Crystal; Space group; Theory; Remark; Result
Pb2GaAlS5; Cmc21; DFT (r2SCAN); -; "Al 3p PDOS per atom integrated over occupied states 1.6; S 3p PDOS per atom integrated over occupied states 4.7; band center ε_3p − E_VBM of occupied S states -2.71 eV"
cubic YScAgZn; F-43m; DFT (r2SCAN); -; "plasma frequency 4.62 eV; vF,rms 4.86 ×10⁵ m/s; ρ0 × λ 11.8 ×10⁻¹⁶ Ω m²"
rhombohedral BiSc3(BO3)4; R32; r²SCAN shifted to the HSE06 gap + SOC; -; "direct absorption onset at α = 1 μm⁻¹ 4.23 eV; calculated onset energy in excess of the band gap Eg 0.04 eV; direct absorption onset at α = 10 μm⁻¹ 4.38 eV; direct-transition absorption coefficient α(589 nm) 0.00 per μm; ideal solar cell efficiency for a 0.5 μm thick absorber with direct absorption only 0.0 %"
C8H15N3S; P-1; r²SCAN+rVV10; -; formation energy per atom -0.12 eV atom⁻¹
hexagonal K2ReO3; P63/mcm; DFT (r2SCAN); -; energy separation between the two highest valence bands 0.00 eV
orthorhombic TiAlGe; Cmcm; DFT (r2SCAN); -; "G 83.6 GPa; elastic modulus 203 GPa; Poisson's ratio σ 0.21; crystallographic density Dx 5.20 g/cm^3; bulk modulus under hydrostatic loading 116 GPa; universal anisotropy index A^U 0.61"
monoclinic LuBiCl6; C2; r²SCAN+rVV10; -; "E_hull 13 meV atom⁻¹; cohesive energy 3.79 eV atom⁻¹; crystallographic density Dx 4.18 g/cm^3; ΔHf (incl. SOC) -1.855 eV atom⁻¹"
rhombohedral HfNb2Fe9; R-3m; DFT (r2SCAN); -; "absolute value of the spin moment μS at the Hf site (SOC included) 0.42 μ_B; absolute value of the spin moment μS at the Nb site (SOC included) 0.67 μ_B; net spin moment with SOC 18.58 μB per formula unit"
monoclinic KNdGeS4; P21; r²SCAN+rVV10 shifted to the HSE06 gap; 4f levels left out; "direct absorption onset at α = 1 μm⁻¹ 3.66 eV; calculated onset energy in excess of the band gap Eg 0.34 eV; direct absorption onset at α = 10 μm⁻¹ 4.18 eV; direct-transition absorption coefficient α(589 nm) 0.00 per μm; ideal solar cell efficiency for a 0.5 μm thick absorber with direct absorption only 0.8 %"
La6RhGe2; P-62m; DFT (r2SCAN); -; "elastic stiffness C11 72.0 GPa; elastic stiffness C12 41.8 GPa; elastic stiffness C13 43.5 GPa; elastic stiffness C33 84.8 GPa; elastic stiffness C44 23.4 GPa"
CoFe2PaO6; Pc; r²SCAN+U; -; "fully spin-polarised energy range at the top of the valence band 0.87 eV; opposite-spin CBM relative to the overall CBM 0.47 eV"
Ni6In2N; P4/mmm; DFT (r2SCAN); -; ρλ along the worst axis 26.6 ×10⁻¹⁶ Ω m²
tetragonal Sc2Ir4AlSi3; P-4m2; DFT (r2SCAN); -; "Si 3p PDOS per atom integrated over occupied states 2.9; normalized first moment of the occupied Si 3p projected density of states about EF -4.49 eV"
CsBa2Cr2F11; I4/mmm; r²SCAN+U; -; compression modulus 43 GPa
Y2CoPdO6; P21/c; r²SCAN+U; -; "hole effective mass at 17 degrees from the direction perpendicular to the ab plane 1.9 m₀; mh* (∥ b) 3.2 m₀; mh at 17° to [100] 4.3 m₀"
hexagonal Ca2PtIn3; P63/mmc; DFT (r2SCAN); -; "Fermi-level DOS projected onto Ca 3d orbitals (per eV per Ca atom) 0.24; Fermi-level DOS projected onto Pt 5d orbitals (per eV per Pt atom) 0.18; Fermi-level DOS projected onto In 5s orbitals (per eV per In atom) 0.041; Fermi-level DOS projected onto In 5p orbitals (per eV per In atom) 0.30"
tetragonal YRhCu2; I4/mmm; DFT (r2SCAN); -; mean imaginary part of the interband dielectric function from 800 to 2500 nm 19
monoclinic IrPd3B2; C2/m; DFT (r2SCAN); -; mean imaginary part of the interband dielectric function from 800 to 2500 nm 36
monoclinic KIrV2O8; C2/m; DFT (r2SCAN); -; site-resolved magnetic moment (Ir) 0.80 μ_B
monoclinic K2BaPbF6; P21/c; DFT (r2SCAN); -; "Ba quadrupolar coupling constant CQ (absolute value) 34.2 MHz; frequency of the uppermost Ba NQR line 17.1 MHz; Vzz at the Pb nucleus 6.56 ×10²¹ V/m²; η of the EFG at Pb 0.18"
C9H7FO; P-1; r²SCAN+rVV10; -; "n-type DOS effective mass 5.3 m₀; effective density of states in the conduction band at 300 K 3.1e+20 cm⁻³; CB1–CB2 separation 0.14 eV; hole density-of-states effective mass 17 m₀; effective density of states in the valence band at 300 K 1.8e+21 cm⁻³; energy separation between the two highest valence bands 0.11 eV"
orthorhombic BaCu7Zn5; Imm2; DFT (r2SCAN); -; calculated energy band gap 0.00 eV
monoclinic Ti8AlBi2; C2/m; DFT (r2SCAN); -; "NN Ti–Ti separation 2.72 Å; shortest Ti–Al bond length 2.81 Å; shortest Ti–Bi bond length 2.90 Å"
tetragonal WNi8; I4/mmm; DFT (r2SCAN); -; calculated energy band gap 0.00 eV